{"compound": "amorphous Ga-Zn oxide (Ga:Zn = 1:5)", "system": "Zn atom (bonded to 4 O; 3.18 Å from the defect) at an O vacancy with one H 2.8 Å away (charge -1; as H on metal; the missing O was bonded to 1 Ga and 2 Zn; the metals nearest to the vacant site are Zn at 1.5 Å, Ga at 1.6 Å, Zn at 1.9 Å, Zn at 3.2 Å and Zn at 3.5 Å)", "method": "LAK on r2SCAN geometries", "remark": "such values missed their lab check; a learned potential made the glass; metals trap two of the electrons, and in HSE06 such forms are almost never as stable as charge +1", "electric quadrupole interaction constant C_Q(⁶⁷Zn) [MHz]": -19.4}
{"compound": "the reaction CH3CH2OH* → CH3CHOH* + H* on Ru(0001) precovered with 2.9 PF3 per nm²", "system": "1.02 nm² cell", "method": "optB88-vdW//rev-vdW-DF2", "remark": "not checked against measurements", "ΔEr (each adsorbed species calculated separately) [eV]": 0.06}
{"compound": "GaSb (gallium(III) antimonide)", "system": "magnesium in an interstitial position, [defect] = 1×10²⁰ cm⁻³, q = +2, ignoring scattering from mobile carriers", "method": "r2SCAN + T-matrix and Boltzmann transport", "remark": "this method missed its lab check on dopants that give free carriers; the defect's scattering is probably a little low", "κph at 300 K for a 20 nm phonon-boundary scattering length [W m-1 K-1]": 3.76, "κph at 300 K for a 100 nm phonon-boundary scattering length [W m-1 K-1]": 8.26, "κph at 300 K for a 1000 nm phonon-boundary scattering length [W m-1 K-1]": 17.8}
{"compound": "amorphous oxide with a metal composition of In:Ga:Zn = 2:3:1", "system": "O atom (bonded to 2 Ga and 1 Zn; 2.88 Å from the defect) at an O vacancy (charge +2; the missing O was bonded to 1 In and 2 Ga; nearest metals In at 1.9 Å, Ga at 2.5 Å, Ga at 2.6 Å, Ga at 3.0 Å and Ga at 3.3 Å)", "method": "r²SCAN", "remark": "not checked against measurements; a learned potential made the glass; without the cell's charged background, about 0.2 eV higher per unit of positive charge; with the core hole its sign may differ", "O 1s BE shift (initial state only) vs. mean O BE of the defect-free film [eV]": 0.02, "change in the atom's initial-state O 1s binding energy on introducing the defect [eV]": 0.06}
{"compound": "clean α-Al2O3(0001)", "system": "surface Al atom (bonded to 3 O, and to Cl of the adsorbate; 0.7 Å above the adsorbate-free surface's top heavy atom) beside intact adsorbed WOCl4, coverage = 0.73/nm2", "method": "r2SCAN ΔSCF on r2SCAN+rVV10 geometries", "remark": "its lab check passed, but had no case like this; partly dissociated, with a bond stretched by over 18%; its calibration, in a metal, may not carry over; at best metastable, as a reacted form is lower; a bond of the surface opens", "EB(Al 2p3/2) (adsorbate-free surface E_vac = 0, calibrated to one experimental line) [eV]": 79.32}
{"compound": "β-trisilicon tetranitride", "system": "sulfur-for-nitrogen substitution, charge state -3, C1 symmetry, close to Cs", "method": "HSE06 at r2SCAN's lattice", "average S–Si bond length over 2 bonds to the defect S [Å]": 2.241}
{"compound": "antipolar orthorhombic (Pbca) HfO2 with Si on 6.25% of the cation sites and Ce on 6.25% of the cation sites", "system": "stress-free, one quasi-random Hf28Si2Ce2O64 cell", "method": "HSE06 on r2SCAN+rVV10 geometries", "remark": "not checked against measurements", "calculated electronic band gap (counting any defect levels) [eV]": 3.8}
{"compound": "reaction Ti(N(CH3)2)3Cp(g) + 2 SiH3CH3(g) → TiSi2(s) + CpH(g) + HN(CH3)2(g) + 2 CH3NCH2(g) + 2 H2(g) + 2 CH4(g)", "method": "ωB97M-V with measured sublimation enthalpies and rev-vdW-DF2's formation energy of the solid", "remark": "this method missed its lab check", "reaction enthalpy at 298 K [eV]": 1.39}
{"compound": "gaseous Co(PF3)2", "system": "name: bis(trifluorophosphine)cobalt", "method": "binary-encounter-Bethe (BEB) theory on G0W0 levels//ωB97X-D3(BJ)", "remark": "not checked against measurements", "electron-impact ionization rate constant (Maxwellian EEDF, Te = 2 eV) [m³/s]": 5.8e-16, "electron-impact ionization rate constant (Maxwellian EEDF, Te = 3 eV) [m³/s]": 3.3e-15, "electron-impact ionization rate constant (Maxwellian EEDF, Te = 5 eV) [m³/s]": 1.8e-14, "electron-impact ionization rate constant (Maxwellian EEDF, Te = 10 eV) [m³/s]": 9.1e-14}
{"compound": "Cu occupying Ir sites at the coincidence-lattice interface of IrAl(110) against Ta-terminated TaN(0001) (WC structure)", "system": "area per solute 1.14 nm², supercell with 9:16 surface cells, rotation angle 5.9°, in-plane strains in TaN of -0.4% and -4.2%", "method": "r²SCAN", "remark": "this method missed its lab check; an idealized interface, with no sites tried inside the TaN; the host has moments that may be an artifact; the conductor would break within itself first", "change in Griffith work of interfacial separation per solute atom (Rice-Wang, negative if embrittling), solute on the IrAl fracture surface [eV]": -0.58, "change in interfacial work of separation ΔW_sep per area, solute on the IrAl side after fracture [J/m2]": -0.08}
{"compound": "gas-phase dissociative ionization e⁻ + CrO2(OiPr)2 → CrO(OiPr)2 + O⁺ + 2 e⁻", "method": "r2SCAN-D4//ωB97X-D3(BJ)", "remark": "not checked against measurements; the double hybrid and the other functionals disagree", "0 K thermochemical limit for the reaction [eV]": 19.02}
{"compound": "amorphous InGaZnO4 cooled from the melt at 270 K/ps", "system": "O atom (bonded to 2 Ga and 1 Zn; 2.90 Å from the defect) at an O vacancy with one H 2.1 Å away (charge -1; as H on metal; the missing O was bonded to 1 Ga and 3 Zn; the metals nearest to the vacant site are Ga at 1.7 Å, Zn at 1.8 Å, Zn at 2.0 Å, Zn at 2.6 Å and Zn at 2.7 Å)", "method": "HSE06 on r2SCAN geometries", "remark": "such values missed their lab check; a learned potential made the glass; it may ionize in a larger cell; metals trap two of the electrons, and in HSE06 such forms are almost never as stable as charge +1; includes a lasting rearrangement of the glass", "oxygen-17 quadrupolar coupling C_Q [MHz]": 5.15}
{"compound": "AlN (aluminium nitride)", "system": "boron–vacancy defect pair (B_Al–V_N), charge 0, spin 1/2, about Cs symmetry, nucleus: Al with 4 N at 1.88 to 1.91 Å, 2.87 Å from the atom with the most spin, mean of 2 alike, the lower in isotropic coupling's size of 2 such", "method": "HSE", "remark": "the isotropic part lacks core polarization", "principal ²⁷Al hyperfine coupling of smallest magnitude [MHz]": 11.1, "aluminum-27 A-tensor principal value ranked second by magnitude [MHz]": 11.9, "aluminum-27 A-tensor principal value with the largest magnitude [MHz]": 16.5}
{"compound": "the product complex of the gas-phase protolysis Cu(P(CH3)3)Cp + HI → Cu(P(CH3)3)I + CpH", "system": "singlet", "method": "ωB97X-D3(BJ)", "entropy change from the isolated reactants at 298 K and 1 bar [J/(mol K)]": -143.8, "Hirshfeld charge of the first reactant fragment [e]": 0.40}
{"compound": "wurtzite cadmium monosulfide", "system": "vanadium-for-cadmium substitution", "method": "r2SCAN+rVV10 with HSE06 band edges", "remark": "less sure for a partly filled d or f shell; a charge may not be stable; this method missed its lab check", "E(2+/+) - E_VBM [eV]": 0.15, "E_CBM - E(2+/+) [eV]": 2.08}
{"compound": "gaseous HfCl3(NH3)", "system": "name: amminetrichlorohafnium", "method": "G0W0@ωB97X-D3(BJ)//ωB97X-D3(BJ)", "remark": "not checked against measurements", "binding energy of the occupied level numbered 1 from the HOMO, degenerate sets counted once [eV]": 6.8, "binding energy of the occupied level numbered 2 from the HOMO, degenerate sets counted once [eV]": 11.4, "binding energy of the occupied level numbered 3 from the HOMO, degenerate sets counted once [eV]": 11.8, "binding energy of the occupied level numbered 4 from the HOMO, degenerate sets counted once [eV]": 12.1, "binding energy of the occupied level numbered 5 from the HOMO, degenerate sets counted once [eV]": 12.4, "binding energy of the occupied level numbered 6 from the HOMO, degenerate sets counted once [eV]": 12.5}